First-principles data

formula; space group; system; theory; result
Cs2PbTe4; Pnma; (301) facet; r2SCAN+rVV10; surface energy γ 0.26 J/m^2
IrPTe; Pbca; temperature: 300; Boltzmann equation in PET-MAD, on a structure that the potential relaxed and DFT didn't; "isotropic average of the lattice thermal conductivity κ_l at 300 K from MLP-based BTE calculations 28.53 W/m-K; largest principal value of the lattice thermal conductivity tensor at 300 K (machine learning interatomic potential, phonon BTE) 34.64 W/m-K; smallest principal value of the MLIP-based BTE lattice thermal conductivity tensor at 300 K 20.75 W/m-K; lattice thermal conductivity anisotropy ratio κ_max/κ_min at 300 K (BTE, machine-learned potential) 1.67; average lattice thermal conductivity without isotope scattering at 300 K from the Boltzmann transport equation with a machine-learned interatomic potential 30.82 W/m-K; ratio of coherences' conductivity κ_C to total lattice thermal conductivity at 300 K (Boltzmann equation, machine-learned force field) 0.49 %"
SrMn(CO3)2; P63/m; -; r2SCAN+U; bulk modulus 87 GPa
CsV4S8; C2; -; DFT (r2SCAN); "closest approach in energy of the top valence band to the next lower band around the VBM 0.08 eV; smallest principal effective mass of holes 1.36 mₑ; splitting between the spin-up and spin-down valence band maxima 0.00 eV; vertical energy spacing from the valence band edge to the next band below 0.31 eV"
OsW2Te4; P-1; temperature: 600, bands: hse06, carriers: holes, doping: 19; perturbation theory (r2SCAN); electronic dielectric constant supplied to AMSET 15.4
TaMoN2; P-6m2; -; DFT (r2SCAN); "G-modulus 198 GPa; modulus of elasticity 501 GPa"
AgScS2; P-3m1; -; r2SCAN+rVV10; cell volume per atom 19.0 Å³ per atom
BaRu2H6; Fd-3m; -; hybrid DFT (HSE06); computed minimum direct band gap 2.18 eV
YAcO3; Pnma; -; DFT (r2SCAN); E_f -3.75 eV per atom
Na4CaBi2; R-3m; (10-11) surface; r2SCAN+rVV10; surface energy γ 0.48 J/m^2
Gd2Fe3Ni7; C2/m; (10-1) surface; DFT (r2SCAN); surface energy γ 1.92 J/m^2
TlFeF4; P21/m; -; r2SCAN+U; frequency of the lowest-lying optic mode at the zone centre 38 cm⁻¹